DFT results

| formula | space group | case | method | remark | result |
|---|---|---|---|---|---|
| Al6Re | Cmcm | off-center Cl on Al's site, Al site, Wyckoff position 8g | r2SCAN | - | relaxation volume (224-site supercell) 8.1 Å³; distance from the defect atom to the nearest Al atom 2.24 Å; displacement of the Cl defect atom from the center of its site 0.93 Å |
| reaction Ru(chd)(CO)3* → Ru(cyclo[CH2CHCHCHCHCH])(CO)3* + H* on Ru(10-15) precovered with 1.2 chd per nm² | - | 1.69 nm² cell, chd: 1,3-cyclohexadiene | harmonic transition-state theory on RPBE//rev-vdW-DF2 | no saddle, as the path falls straight to the products; may be too fast, as any rise to the separated fragments isn't counted | log10 of the reaction probability per collision from the gas (300 °C, if the layer doesn't block it) -1.6 |